r2SCAN+U run on BiCr(PO4)2 in P-3m1 finished: electron occupation of the 6s subshell per bismuth atom = 1.9, centroid of the occupied Bi 6s PDOS (E_VBM = 0) = -8.79 eV, electron occupation of the 6p subshell per bismuth atom = 1.1, centroid of the occupied Bi 6p PDOS (E_VBM = 0) = -4.20 eV, electron occupation of the 3d subshell per chromium atom = 4.0, centroid of the occupied Cr 3d PDOS (E_VBM = 0) = -2.33 eV
r2SCAN run on InY₂Si₂ in Pbam, no. 55 finished: electron occupation of the 4d subshell per yttrium atom = 2.2, mean energy of the filled yttrium 4d states measured from the Fermi level = -2.54 eV, electron occupation of the 5s subshell per indium atom = 1.2, mean energy of the filled indium 5s states measured from the Fermi level = -5.80 eV, electron occupation of the 5p subshell per indium atom = 2.1, mean energy of the filled indium 5p states measured from the Fermi level = -3.04 eV
r2SCAN run on GaZnAsS in R3m, no. 160 finished: electron occupation of the 3d subshell per zinc atom = 10, centroid of the occupied Zn 3d PDOS (E_VBM = 0) = -7.09 eV, electron occupation of the 4s subshell per gallium atom = 1.0, centroid of the occupied Ga 4s PDOS (E_VBM = 0) = -7.24 eV, electron occupation of the 4p subshell per gallium atom = 1.8, electron occupation of the 4s subshell per arsenic atom = 1.5
r2SCAN+rVV10 run on SnAg₃Y₂Te₆ in C2/m, no. 12 finished: electron occupation of the 4d subshell per silver atom = 9.9, mean energy of the filled silver 4d states measured from the Fermi level = -4.02 eV, electron occupation of the 4d subshell per yttrium atom = 1.9, electron occupation of the 5s subshell per tin atom = 1.7, mean energy of the filled tin 5s states measured from the Fermi level = -6.42 eV, electron occupation of the 5p subshell per tin atom = 2.0